Simulation summary

With a mean-field microkinetic model on RPBE//rev-vdW-DF2 (worse than guessing on published processes), we obtain for thermal atomic layer deposition of Rh on Rh(211) using [RhCl(PF3)2]2, O3 and H2, pulsed in that order (doses: 10 Pa for 2 s then 100 Pa for 10 s then 100 Pa for 10 s, with 5 s purges) (remark: this model missed its lab check; every site acts as a step edge in the model) an onset temperature of the ALD window in a scan from 50 to 400 °C of 50 °C and an upper temperature limit of the ALD window (scanned from 50 to 400 °C) of 275 °C.